First-principles data

Within DFT (PBEsol), KS (space group P-62m) is found to have a lowest Γ-point phonon frequency excluding acoustic modes (imaginary reported as negative) of 81.54 cm-1, a mean high-frequency relative permittivity of 3.231 and a mean long-wavelength refractive index of 1.798.
ordered Mg0.5Cd0.5Se0.75Te0.25 (space group P3m1) (ε_biax = +1.2% in the (0001) plane) was studied in SevenNet-0+D3(BJ) (machine-learned potential), where its lowest Γ-point phonon frequency excluding acoustic modes (imaginary reported as negative) equals 27.17 cm-1.
TiTaMo4 (space group Amm2) was studied in PET-OMat-S (machine-learned potential), where its lowest Γ-point phonon frequency excluding acoustic modes (imaginary reported as negative) equals 123.7 cm-1.
Within DFT (PBE), beta-lead dioxide (space group P4_2/mnm) is found to have a lowest Γ-point phonon frequency excluding acoustic modes (imaginary reported as negative) of -87.12 cm-1.
ReO3-type tungsten trioxide (ε_biax = +1% in the (110) plane) was studied in CHGNet 0.3.0 (machine-learned potential), where its lowest Γ-point phonon frequency excluding acoustic modes (imaginary reported as negative) equals -214.8 cm-1.
lanthanum aluminate (LaAlO3) (space group I4/mcm) (+3% strain along [001], no Poisson relaxation) was studied in DFT (PBE), where its lowest Γ-point phonon frequency excluding acoustic modes (imaginary reported as negative) equals -44.19 cm-1.
niobium nitride (NbN) (space group I4_1md) (-2.25% (001) biaxial strain, out-of-plane dimension fixed) was studied in DFT (PBE), where its lowest Γ-point phonon frequency excluding acoustic modes (imaginary reported as negative) equals 225.7 cm-1.
Within DFT (PBEsol), ordered Mg0.5Cd0.5S0.5Se0.5 (space group Pmm2) (-3% (001) biaxial strain, out-of-plane dimension fixed) is found to have a lowest Γ-point phonon frequency excluding acoustic modes (imaginary reported as negative) of 48.87 cm-1 and a mean high-frequency relative permittivity of 5.498.